## Bi2O2(SO3) (P1)
r2SCAN+rVV10 results
magnetic moment: 0.00 μB per atom

## monoclinic As₇Cu₄NaO₃₂SSr₇ (Pm, #6)
r2SCAN+U results
volume: 15.2 Å³ per atom